Simulation summary

With r2SCAN and HSE06, we obtain for TlCu2O2 (Imma) a static ε_r of 13.
Calculations on Y3RuO7 (C2221) with r2SCAN and HSE06 yield a static ε_r of 26.
Calculations on Mg10FeO11 (P-1) with r2SCAN+U and HSE06 yield a static ε_r of 10.
With r2SCAN, we obtain for AgAuP3 (C2/m) a static ε_r of 16.
Calculations on CaMg2MoN4 (Pmn21) with r2SCAN yield a static ε_r of 10.
With r2SCAN, we obtain for tetralithium diphosphate (Li4P2O7) (P-1) a static ε_r of 5.
With r2SCAN and r2SCAN+rVV10, we obtain for dicesium pentasulfide (Cs2S5) (P212121) a static ε_r of 6.
With r2SCAN and r2SCAN+rVV10, we obtain for AgCuAl2Te4 (I-4) a static ε_r of 10.
Calculations on CaCuCrS3 (P21/m) with r2SCAN and HSE06 yield a static ε_r of 15.
Calculations on AgSi2BO6 (C2/c) with r2SCAN yield a static ε_r of 6.
With r2SCAN, we obtain for rubidium zinc phosphate (RbZnPO4) (P21) a static ε_r of 7.
Calculations on Sr6CuRu2O12 (C2/m) with r2SCAN and HSE06 yield a static ε_r of 18.
Calculations on CaAl2Se4 (Cccm) with r2SCAN and r2SCAN+rVV10 yield a static ε_r of 10.
With r2SCAN and HSE06, we obtain for RbGdW2O8 (C2/c) a static ε_r of 12.
Calculations on rhodonite (manganese(II) metasilicate) with r2SCAN+U and HSE06 yield a static ε_r of 9. When it is measured, the static permittivity is 7.1 (rhodonite, natural mineral).
Calculations on β-tantalum oxide nitride with r2SCAN yield a static ε_r of 25.
Calculations on Na2Mg(SO3)2·2H2O (P-1) with r2SCAN and r2SCAN+rVV10 yield a static ε_r of 5.
With r2SCAN+U and HSE06, we obtain for MgFeCrO4 (P4122) a static ε_r of 11.
Calculations on Ba2BiInSe5 (Cmc21) with r2SCAN and r2SCAN+rVV10 yield a static ε_r of 22.
Calculations on SrLaFeO4 (I4mm) with r2SCAN+U and HSE06 yield a static ε_r of 37.
With r2SCAN, we obtain for Cu2InAlSe4 (I-4) a static ε_r of 11.
With r2SCAN+U and HSE06, we obtain for YBiNi2O6 (R3) a static ε_r of 12.
With r2SCAN and r2SCAN+rVV10, we obtain for HgZn3Se4 (Pmn21) a static ε_r of 11.
With r2SCAN+U+rVV10 and HSE06, we obtain for chromic chloride (CrCl3) (C2/m) a static ε_r of 5.